First-principles data

Calculations on the Nb-V-Au compound NbV₃Au₂ [P1̄] with PBEsol (remark: doubtful: the cell and its end members may not have kept one structure) yield an energy of mixing from V2Au and Nb2Au in the C2/m structure of 16.85 meV/atom.